Simulation summary

rev-vdW-DF2 gives a bilayer of GaSe-type Ga2SSe (Se-Ga-Ga-S from the bottom) on HfS2 midway between AbC AccA and AbC BaaB stacking (anion positions in capital letters, lowest plane first, strained to remove the lattice mismatch) (remark: not checked against measurements) an electrostatic potential jump from the vacuum below to the vacuum above of -208.6 mV.

optB86b-vdW predicts that the AbbA BcA-stacked ZrSSe/GaSe heterobilayer with ZrSSe on top (S-Zr-Se from the bottom) (anion positions in capital letters, lowest plane first, strained to remove the lattice mismatch) (remark: not checked against measurements) has an electrostatic potential jump from the vacuum below to the vacuum above of -93.0 mV, an interlayer C-mode frequency (rigid-layer approximation) of 15.0 1/cm and an out-of-plane rigid-layer mode frequency of 30.9 1/cm.

optB86b-vdW gives a bilayer of SnSSe (Se-Sn-S from the bottom) on HfSe2 in AbC BaC stacking (sites lettered from the bottom, anions in capitals, strained to a common lattice) (remark: not checked against measurements) an electrostatic potential jump from the vacuum below to the vacuum above of -400.8 mV, an interlayer C-mode frequency (rigid-layer approximation) of 11.6 1/cm and an out-of-plane rigid-layer mode frequency of 28.2 1/cm.

LDA gives a 3-layer stack of α-In2Se3-type Ga2Se3 (fourfold side down) in AbBcA BaAcB AbBcA stacking (site letters run upward through the stack, cations lowercase and anions uppercase) (remark: not checked against measurements; rough, as the gap is nearly or fully closed) an electrostatic potential jump from the vacuum below to the vacuum above of -2196.8 mV and an out-of-plane dipole moment per unit area P_2D (positive upward) of -19.451 pC/m.

HSE06-D3(BJ) on r²SCAN+rVV10 geometries gives a bilayer of GaSe-type Ga2SSe (S-Ga-Ga-Se from the bottom) in AbbA BaaB stacking (site letters run upward through the stack, cations lowercase and anions uppercase) (remark: not checked against measurements) an electrostatic potential jump from the vacuum below to the vacuum above of 417.4 mV.

rev-vdW-DF2 predicts that MgBr2 on ZrSe2 (antiparallel heterobilayer, AbC AcB stacking) (anion positions in capital letters, lowest plane first, strained to remove the lattice mismatch) (remark: not checked against measurements) has an electrostatic potential jump from the vacuum below to the vacuum above of 148.5 mV, an interlayer C-mode frequency (rigid-layer approximation) of 15.4 1/cm and an out-of-plane rigid-layer mode frequency of 31.6 1/cm.